First-principles data

## one N atom on free-standing graphene with a trivacancy, landing-site geometry
HSE06-D3(BJ) on r²SCAN+rVV10 geometries results
remark: bonds of the sheet break open
net spin moment: 1 μB

## Si–H bond cleavage in SiH(OH)₂-H by OH⁻ in aqueous solution, 3 extra explicit H2O, [etchant] = 1 M, associative pathway
r²SCAN-D4/SMD//B3LYP-D4 results
remark: this method missed its lab check; the change with temperature is unreliable
log10 of the Eyring rate per bond in s⁻¹ (80 °C, 1 mol/L of etchant): 5.8

## surface reaction Mo(NH₂)(PF₃)₂(ads) → Mo(NH)(PF₃)₂(ads) + H(ads) on the Mo/N-terminated (001) plane of β-Mo₂N
RPBE//rev-vdW-DF2 results
activation barrier from the adsorbed reactant: 1.37 eV

## alpha-aluminium oxide, fluorine-carbon pair (F(O)–C(O)), charge +1, spin 1, about C1 symmetry, nucleus: F with 2 Al at 1.87 to 1.97 Å, part of the defect, 2.74 Å from the atom with the most spin
HSE results
remark: the ground state is unsure
net spin on the atom (in its Voronoi cell): 0.002 electrons
net p spin on the atom (in its PAW sphere): 0.002 electrons